Simulation summary

With optB86b-vdW, we obtain for a bilayer of SnSSe (Se-Sn-S from the bottom) on PtSe2 sliding from AbC AbC to AbC BcA stacking (sites lettered from the bottom, anions in capitals, strained to a common lattice) (remark: not checked against measurements) an a-axis lattice constant of 3.729 Å, a change in the electrostatic potential step (top vacuum minus bottom vacuum) of -101.8 mV and a 2D switchable OOP polarization (half the absolute change in dipole moment per area) of 0.451 pC/m.
With DFT-LDA, we obtain for 5-layer MoSe2 (stacking AbA, CaC, AbA, BcB, CaC) (stacking notation starts at the bottom, capitals mark anions) (remark: not checked against measurements) an in-plane lattice constant held at the single-layer value of 3.244 Å, an electrostatic potential difference (vacuum above minus vacuum below) of -137.1 mV and a 2D electric polarization along the upward surface normal of -1.214 pC/m.
With rev-vdW-DF2, we obtain for an antiparallel bilayer of boron phosphide sliding from Ab Ba to Ab Cb stacking (sites lettered from the bottom, anions in capitals) (remark: not checked against measurements) an in-plane lattice constant held at the single-layer value of 3.210 Å.
With rev-vdW-DF2, we obtain for a HfSSe (Se-Hf-S from the bottom) on HfSe2 bilayer as its top layer slides from the AbC AcB into the AbC BaC stacking (atomic planes listed from the bottom, A/B/C for anions, layers strained to share one in-plane unit cell) (remark: not checked against measurements) an a-axis lattice constant of 3.703 Å, a change in the electrostatic potential step (top vacuum minus bottom vacuum) of -166.6 mV and a 2D switchable OOP polarization (half the absolute change in dipole moment per area) of 0.738 pC/m.